{"compound": "GaPN2O", "space_group": "No. 8", "method": "DFT (PBEsol)", "energy of formation [eV/atom]": -0.94}
{"compound": "CdZnS2", "space_group": "No. 156", "method": "DFT (PBE)", "energy of formation [eV/atom]": -0.74}
{"compound": "Al4In2Ga2Te3Se5", "space_group": "Pm", "method": "DFT-LDA", "remark": "doubtful: it includes the strain energy of another functional's geometry", "energy of formation [eV/atom]": -0.46}
{"compound": "NbSnPtSe4S2", "system": "2D form", "method": "SCAN", "remark": "doubtful: it includes the strain energy of another functional's geometry", "energy of formation [eV/atom]": -0.54}
{"compound": "YInN2", "space_group": "No. 123", "method": "PW91", "remark": "doubtful: it includes the strain energy of another functional's geometry", "energy of formation [eV/atom]": -0.71}
{"compound": "1T-TiSe2", "space_group": "P-3m1", "method": "MACE-MPA-0 (machine-learned potential)", "remark": "doubtful: it includes the strain energy of another functional's geometry", "energy of formation [eV/atom]": -1.11}
{"compound": "CoNiSi", "space_group": "No. 62", "method": "DFT (PBE)", "remark": "doubtful: it includes the strain energy of another functional's geometry", "energy of formation [eV/atom]": -0.43}
{"compound": "Ti2SiGe", "space_group": "No. 12", "method": "DFT (PBEsol)", "energy of formation [eV/atom]": -0.58}
{"compound": "K2NaSb", "space_group": "P63mc", "method": "r2SCAN meta-GGA", "energy of formation [eV/atom]": -0.51}
{"compound": "Li2PdO2", "space_group": "No. 71", "method": "MACE-MPA-0+D3(BJ) (machine-learned potential)", "energy of formation [eV/atom]": -1.51}
{"compound": "Y2ScGaN4", "space_group": "No. 160", "method": "DFT (PBEsol)", "energy of formation [eV/atom]": -1.39}
{"compound": "Zn5HgS4Se2", "space_group": "No. 8", "method": "PET-OMAD-S (machine-learned potential)", "energy of formation [eV/atom]": -0.67}
{"compound": "ZnGeCSe", "space_group": "R3m", "method": "vdW-DF2", "remark": "doubtful: it includes the strain energy of another functional's geometry", "energy of formation [eV/atom]": 0.26}
{"compound": "Rb2KB2Ta3O12", "space_group": "No. 38", "method": "DFT-LDA", "remark": "doubtful: it includes the strain energy of another functional's geometry", "energy of formation [eV/atom]": -2.99}
{"compound": "ScInSiGeO7", "space_group": "No. 1", "method": "r2SCAN meta-GGA", "remark": "doubtful: it includes the strain energy of another functional's geometry", "energy of formation [eV/atom]": -2.65}
{"compound": "MnFePdNi5", "space_group": "No. 38", "method": "DFT (PBE)", "energy of formation [eV/atom]": -0.10}
{"compound": "WGeSi", "space_group": "I4mm", "method": "PET-OMAD-S (machine-learned potential)", "energy of formation [eV/atom]": -0.22}
{"compound": "BiNbTe4", "space_group": "Imma", "method": "MS2", "remark": "doubtful: it includes the strain energy of another functional's geometry", "energy of formation [eV/atom]": -0.23}
{"compound": "InAl2GaO6", "space_group": "No. 146", "method": "DFT (PBE)", "energy of formation [eV/atom]": -2.31}
{"compound": "YNbO4", "space_group": "P21/c", "method": "DFT (PBE)", "energy of formation [eV/atom]": -3.12}
{"compound": "Ni3Pb2S2", "space_group": "No. 166", "method": "SevenNet-0 (machine-learned potential)", "energy of formation [eV/atom]": -0.32}
{"compound": "Ge4S2SeTe", "space_group": "Pm", "method": "rVV10", "energy of formation [eV/atom]": -0.27}
{"compound": "Li4TaBiNb2O12", "space_group": "No. 146", "method": "SevenNet-0 (machine-learned potential)", "energy of formation [eV/atom]": -2.24}
{"compound": "NiCu6", "space_group": "No. 12", "method": "DFT-LDA", "remark": "doubtful: it includes the strain energy of another functional's geometry", "energy of formation [eV/atom]": 0.04}
{"compound": "SrCaC2O6", "space_group": "R-3", "method": "DFT (PBEsol)", "energy of formation [eV/atom]": -2.35}
{"compound": "Zr6CO", "space_group": "No. 149", "method": "SCAN", "remark": "doubtful: it includes the strain energy of another functional's geometry", "energy of formation [eV/atom]": -1.05}
{"compound": "Hf2Ti3CN4", "space_group": "No. 166", "method": "vdW-DF-cx", "remark": "doubtful: it includes the strain energy of another functional's geometry", "energy of formation [eV/atom]": -1.94}
{"compound": "Co2NiSi6", "space_group": "No. 164", "method": "PET-OMat-S (machine-learned potential)", "energy of formation [eV/atom]": -0.44}
{"compound": "HgCd2S2Se", "space_group": "No. 156", "method": "MACE-MPA-0 (machine-learned potential)", "energy of formation [eV/atom]": -0.48}
{"compound": "PtAuSn8", "space_group": "No. 21", "method": "PET-MAD-S 1.6 (machine-learned potential)", "energy of formation [eV/atom]": -0.10}
{"compound": "Hf2ZrS3Se3", "space_group": "P3m1", "method": "PBE+D3(BJ)", "energy of formation [eV/atom]": -1.51}
{"compound": "SrEuGe4", "space_group": "No. 119", "method": "PET-OMat-S (machine-learned potential)", "energy of formation [eV/atom]": -0.50}